* amorphous HfO2 surface with OH at an areal density of 6.7 nm⁻², surface Hf atom (bonded to 6 O, and to N of the adsorbate; 3.2 Å below the adsorbate-free surface's top heavy atom) beside intact adsorbed BuNH2, 0.84 nm⁻² coverage: HSE06 ΔSCF on r2SCAN+rVV10 geometries (remark: its lab check passed, but had no case like this; one small patch, and a learned potential made the glass; less sure for a transition metal in a compound) Hf 4f7/2 chemical shift referenced to the substrate's own Hf 4f7/2 line 0.22 eV